Computed values

amorphous InGaZnO4 cooled from the melt at 270 K/ps, Ga atom (bonded to 5 O; 3.32 Å from the defect) at interstitial H (charge -1; as H on metal; nearest metals Ga at 1.6 Å, Zn at 2.5 Å, Zn at 2.8 Å, Ga at 3.1 Å and Ga at 3.2 Å)
functional: HSE06 on r2SCAN geometries
remark: such values missed their lab check; a learned potential made the glass; usually not the lowest form at this charge
quadrupole coupling C_Q of ⁷¹Ga: -12.2 MHz

amorphous-phase Ga2O3, Ga atom (bonded to 5 O; 3.42 Å from the defect) at an O vacancy holding one H (charge -1; as H on metal; the missing O was bonded to 3 Ga; nearest metals Ga at 1.6 Å, Ga at 1.6 Å, Ga at 2.1 Å, Ga at 3.3 Å and Ga at 3.4 Å)
functional: LAK on r2SCAN geometries
remark: such values missed their lab check; a learned potential made the glass; metals trap two of the electrons, and in HSE06 such forms are almost never as stable as charge +1
quadrupole coupling C_Q of ⁷¹Ga: 6.0 MHz

amorphous In-Ga-Zn oxide (In:Ga:Zn = 1:3:2), Ga atom (bonded to 4 O; 2.50 Å from the defect) at interstitial H (charge +1; as a hydroxyl; nearest metals Ga at 2.4 Å, Ga at 2.5 Å, Ga at 2.5 Å, Ga at 2.7 Å and In at 3.2 Å)
functional: r2SCAN
remark: such values missed their lab check; a learned potential made the glass
quadrupole coupling C_Q of ⁷¹Ga: -27.7 MHz
field-gradient asymmetry η: 0.35

amorphous gallium zinc oxide with an atomic Ga:Zn ratio of 1:1, Ga atom (bonded to 4 O; 2.93 Å from the defect) at interstitial H (charge -1; as H on metal; nearest metals Zn at 1.6 Å, Ga at 2.2 Å, Ga at 2.4 Å, Ga at 2.9 Å and Ga at 3.0 Å)
functional: LAK on r2SCAN geometries
remark: such values missed their lab check; a learned potential made the glass; usually not the lowest form at this charge
quadrupole coupling C_Q of ⁷¹Ga: 14.0 MHz

amorphous gallium zinc oxide with an atomic Ga:Zn ratio of 2:1, Ga atom (bonded to 4 O at 1.81 to 1.91 Å) (the higher in coupling of 2 such), pristine, quenched model 2
functional: LAK on r2SCAN geometries
remark: such values missed their lab check; a learned potential made the glass
quadrupole coupling C_Q of ⁷¹Ga: 27.8 MHz